Simulation summary

RuNb5Ti2 in Pbam, orthorhombic
functional: r²SCAN
distance between the nearest titanium and ruthenium atoms: 2.65 Å
smallest niobium–niobium separation d_min: 2.77 Å

AuAgTiMg in F-43m, cubic
functional: r²SCAN
DOS at the Fermi level: 0.56 per eV per atom

Cd3PI2Br in Pm, monoclinic
functional: r²SCAN+rVV10
b-axis hole effective mass: 0.23 mₑ
effective mass of holes in the c direction: 1.9 mₑ
hole effective mass along a: 4.2 mₑ

RhCuLi2F8 in Cmmm, orthorhombic
functional: HSE06
calculated direct band gap: 1.92 eV

Ca2Ni4SnGe3 in P-4m2
functional: r²SCAN
unscreened plasma frequency: 4.68 eV
rms band velocity at the Fermi level: 5.38 ×10⁵ m/s
resistivity–mean free path product (ρλ): 12.4 ×10⁻¹⁶ Ω m²
ωp,min: 3.30 eV
maximum plasma frequency: 5.23 eV
ρ0λ along the best axis: 9.59 ×10⁻¹⁶ Ω m²

FeRh2Si in P4/mmm, tetragonal
functional: r²SCAN
calculated band gap Eg: 0.00 eV

CoCaCs2Cl6 in Fm-3m, cubic
functional: r²SCAN+U+rVV10 shifted to the HSE06 gap
direct optical absorption onset E_onset at 10 μm⁻¹: 5.38 eV
direct-transition absorption coefficient α(589 nm): 0.00 per μm
ideal solar conversion efficiency of a 0.5 micron thick PV cell without phonon-assisted absorption: 0.0 %

AuAgZr in Imm2, orthorhombic
functional: r²SCAN
ε′(633 nm): 4.4
imaginary part of the dielectric function at 633 nm: 24

InYFr2Cl6 in Fm-3m, cubic
functional: r²SCAN+rVV10
DOS effective mass md* of the conduction band: 2.5 mₑ
300 K effective density of conduction-band states NC: 1e+20 per cm³
spacing of the two lowest CBs: 0.15 eV
hole effective mass mh*: 0.73 mₑ
hole DOS effective mass: 1.7 mₑ
Nv at 300 K: 5.5e+19 per cm³

K3Ac3PaS8 in R-3m
functional: r²SCAN+rVV10
Js: 0.024 T

MnZn2AgS4 in I-42m, tetragonal
functional: r²SCAN
d ln M/d ln V: 0.49
bulk modulus B: 69.8 GPa

MnP-type zirconium monotelluride in Pnma, orthorhombic
functional: HSE06
calculated band gap including spin-orbit coupling: 0.00 eV

Ni12SiAs3 in P4/mmm, tetragonal
functional: r²SCAN
per-atom electron population of the occupied Ni(3d) states: 8.9
band center ε_3d − EF of occupied Ni states: -2.21 eV
per-atom electron population of the occupied Si(3p) states: 3.0
band center ε_3p − EF of occupied Si states: -5.26 eV
per-atom electron population of the occupied As(4s) states: 1.7
band center ε_4s − EF of occupied As states: -12.84 eV

CdPt2Ge in Pmmn, orthorhombic
functional: r²SCAN
calculated band gap Eg: 0.00 eV

V4Ti2Si3C3 in C2/c, monoclinic
functional: r²SCAN
titanium 3d density of states at the Fermi energy per eV per titanium atom: 0.62
vanadium 3d density of states at the Fermi energy per eV per vanadium atom: 1.07
silicon 3p density of states at the Fermi energy per eV per silicon atom: 0.15
carbon 2p density of states at the Fermi energy per eV per carbon atom: 0.052

IrInBa4O8 in Cmmm, orthorhombic
functional: r²SCAN
energy above the convex hull: 0.0 meV per atom
cohesion energy: 5.22 eV/atom
mass density: 7.13 g cm⁻³
E_form (SOC): -2.346 eV/atom